Y on Al's site at the threading mixed (a+c) dislocation in AlN (P63mc) (Burgers vector 1/3⟨11-23⟩, line along [0001], glide plane (1-100), lowest core structure found, one defect per 10.0 Å of line) was studied in DFT-r2SCAN, where its distance from Y to its nearest atom (in the bulk, charge 0) equals 2.16 Å, its Löwdin charge of Y (in the bulk, charge 0) equals 1.02 e and its relaxation volume (in the bulk, charge 0) equals 12.7 Å³.